Simulation summary

1. HgLa₂O₄ (No. 62): r2SCAN electronic permittivity by r2SCAN 4.23
2. Fm-3m CaTe(100) on P63mc CdSe(10-10): r2SCAN+rVV10 work of separation 0.462 J/m², shortest distance across 2.94 Å, interface dipole -1.14 eV
3. PbI2 on BiTeI: r2SCAN+rVV10 binding energy 8.91 meV/Å², spacing 3.75 Å, interface dipole -0.00936 eV
4. cubic SrTe(100)/cubic SrTiO₃(100) junction: r2SCAN+rVV10 work of separation 0.662 J/m², shortest distance across 2.52 Å, interface dipole 0.202 eV
5. Ta on top of AlAs(001): r2SCAN interface energy 0.919 J/m²
6. Fm-3m Be2C(111) on F-43m InSb(111)A: r2SCAN+rVV10 work of separation 0.487 J/m², shortest distance across 2.74 Å, interface dipole -0.573 eV
7. X₁-La₂SiO₅(101̄)/tetragonal K₂HgO₂(101) junction, lattice match 2: r2SCAN+rVV10 work of separation 0.694 J/m², shortest distance across 2.37 Å, interface dipole 2.34 eV
8. trigonal SrMg₂As₂(0001)/cubic ZnS(110) heterojunction: r2SCAN+rVV10 with HSE06 band edges valence offset (film less substrate) 1.26 eV, conduction offset (film less substrate) -0.282 eV
9. cubic InSb(110)/chalcopyrite AgInTe₂(110) junction: r2SCAN+rVV10 work of separation 0.916 J/m², shortest distance across 2.69 Å, interface dipole -0.256 eV
10. fcc Al(111)/orthorhombic Ag₂BaSnS₄(001) junction: r2SCAN+rVV10 (remark: this method failed a lab check: work of separation) work of separation 0.655 J/m²
11. cubic LaS(100)/tetragonal Ba₃TiS₅(001) junction: r2SCAN+rVV10 (remark: this method failed a lab check: work of separation) work of separation 0.606 J/m²
12. NbC on top of BP(110): r2SCAN with HSE06 band edges (remark: this method failed a lab check: a barrier's change between two contacts on one III–V crystal; this method failed a lab check: a barrier's change between two nitrides or other such compounds on Si or Ge) electron barrier 1.38 eV, hole barrier 0.570 eV